Computed values

We ran HSE06 on Sn4MoRe3W4 (Amm2) (remark: doubtful: it includes the strain energy of another functional's geometry) and found that its energy of mixing ΔE_mix (reference states: WMoSn and WReSn, both in space group I4/mmm) is -6.024 meV/atom.